1. magnesium copper silicide MgCuSi in P31m, neutral Si-site vacancy (next to 6 Cu and 3 Mg), 27-atom supercell, referenced to the pure elements: PET-OMat-S (machine-learned potential) defect formation energy 0.3 eV
2. bismuth oxytelluride (Bi2O2Te) in I4/mmm: HSE06 computed band gap 0.3 eV
3. gadolinium copper germanide GdCu2Ge2 in I4/mmm, (100) surface plane, film 8.1 angstroms in thickness: HSE06 work function φ 4.2 eV
4. 2H-niobium disulfide: optB88-vdW (remark: doubtful: the cells may differ in a second way, such as a distortion that only some of them made, so their differences needn't come from the stated change) DOS within ~0.4 eV of E_F 0.720 states/eV per atom
5. Ga6P4SbAs in C222: HSE06 a 5.611 angstrom, cell parameter along the b axis 16.84 angstrom, c lattice constant 5.611 angstrom
6. ordered Hg0.5Zn0.5Te in Pna21, neutral antisite Zn on the Hg sublattice, supercell of 32 atoms: GGA-PBEsol computed largest gap near E_F 0.269 eV, computed ε(lowest unoccupied) − ε(highest occupied) 0.269 eV
7. Ti-Nb-Mo compound Ti2NbMo3 in Amm2: GGA-PBEsol bulk modulus B 200 GPa
8. hafnium titanium chromium carbide HfTi3CrC5 in R3m, neutral Hf-site vacancy, supercell of 40 atoms: r²SCAN mean outward relaxation of the nearest neighbours around the defect 0.057 angstrom, largest displacement of a host atom 0.076 angstrom
9. vanadium gallium germanide V5GaGe2 in I4/mcm, (101) surface plane, film 4.3 angstroms in thickness: GGA-PBEsol DOS within ~0.2 eV of E_F 0.969 states/eV per atom
10. copper chromite (CuCr2O4) in Fd-3m, neutral H interstitial, supercell of 28 atoms: r2SCAN+rVV10 DOS within ~0.4 eV of E_F 0.391 states/eV per atom, spin polarisation near the Fermi level 99.39 %, net μ_spin per cell 21 μB, maximum site-projected spin moment 2.483 μB
11. Ti-Ta-Al compound TiTaAl4 in Cmcm: r²SCAN formation energy from the elements -0.4 eV atom⁻¹
12. U2SbN2(101) in I4/mmm, film 3.6 angstroms in thickness: r²SCAN net magnetization 0.6 μ_B/atom